Simulation summary

r2SCAN predicts that a N atom occupying an O lattice site (NO) (6-fold site) in tetragonal SrTiO$_3$ (4.17% N doping) has a length of lattice vector a of 5.532 Å, a lattice parameter c of 7.871 Å, an average distance from the impurity site to the 2 nearest atoms of 1.961 Å and a relative change in mean atomic volume of 0.567 %.
r2SCAN predicts that Ce$_5$Fe$_2$B$_6$ (space group R$\bar{3}$m, No. 166) has a length of lattice vector a of 5.385 Å.
r2SCAN gives Zr$_2$RuPd (space group P4/mmm, No. 123) a length of lattice vector a of 3.257 Å and a lattice parameter c of 6.769 Å.
r2SCAN gives a Mn atom occupying a Ti lattice site (MnTi) in Ti$_4$As$_3$ (space group I$\bar{4}$3d, No. 220) (1 out of 16) a length of lattice vector a of 7.669 Å, an average distance from the impurity site to the 9 nearest atoms of 2.732 Å and a relative change in mean atomic volume of 0.291 %.
r2SCAN predicts that a Si atom occupying an Al lattice site (SiAl) (site 2 of 7) in MoAl$_4$ (space group P1, No. 1) (1 out of 24) has a length of lattice vector a of 5.161 Å, a unit-cell parameter b of 5.248 Å, a lattice parameter c of 9.205 Å, an average distance from the impurity site to the 13 nearest atoms of 2.877 Å and a relative change in mean atomic volume of -0.764 %.
PBEsol predicts that a Te atom occupying an I lattice site (TeI) (3-fold site) in orthorhombic EuI$_2$ (space group Pbca, No. 61) (1 out of 16) has a length of lattice vector a of 7.676 Å, a unit-cell parameter b of 14.55 Å, a lattice parameter c of 8.090 Å, an average distance from the impurity site to the 3 nearest atoms of 3.083 Å and a relative change in mean atomic volume of -1.639 %.
r2SCAN gives a Ga atom occupying a Zn lattice site (GaZn) in CsYZnTe$_3$ (space group Cmcm, No. 63) (1 out of 6) a length of lattice vector a of 4.469 Å, a unit-cell parameter b of 17.06 Å, a lattice parameter c of 11.73 Å, an average distance from the impurity site to the 4 nearest atoms of 2.769 Å and a relative change in mean atomic volume of 0.857 %.
r2SCAN gives Ti3Pd2 (space group P4/mmm) a length of lattice vector a of 2.869 Å, a lattice parameter c of 19.19 Å, a ρ$_{calc}$ of 7.491 g/cc, an average nearest-neighbor distance ⟨d$_{NN}$⟩ of 2.781 Å and a minimum interatomic distance of 2.767 Å.
r2SCAN gives a Ge atom occupying an As lattice site (GeAs) in ZnIn$_2$SnAs$_4$ (space group I$\bar{4}$2m, No. 121) (1 out of 16) a length of lattice vector a of 5.964 Å, a lattice parameter c of 12.10 Å, an average distance from the impurity site to the 4 nearest atoms of 2.580 Å and a relative change in mean atomic volume of 0.023 %.
r2SCAN predicts that a Pb atom occupying a Ga lattice site (PbGa) (site 2 of 2) in ordered In$_{0.5}$Ga$_{0.5}$P$_{0.5}$As$_{0.5}$ (space group Cm, No. 8) (25% Pb doping) has a length of lattice vector a of 13.70 Å, a unit-cell parameter b of 4.190 Å, a lattice parameter c of 7.250 Å, an average distance from the impurity site to the 4 nearest atoms of 2.746 Å and a relative change in mean atomic volume of 5.513 %.
r2SCAN predicts that InSn$_5$ (space group Cmmm, No. 65) has a length of lattice vector a of 4.434 Å, a unit-cell parameter b of 14.10 Å, a lattice parameter c of 5.213 Å, a ρ$_{calc}$ of 7.217 g/cc, an average nearest-neighbor distance ⟨d$_{NN}$⟩ of 3.226 Å and a minimum interatomic distance of 3.223 Å.
PBEsol gives Ti5Co4Al (space group P4/mmm) a length of lattice vector a of 2.868 Å, a lattice parameter c of 16.24 Å, a ρ$_{calc}$ of 6.245 g/cc, an average nearest-neighbor distance ⟨d$_{NN}$⟩ of 2.560 Å and a minimum interatomic distance of 2.488 Å.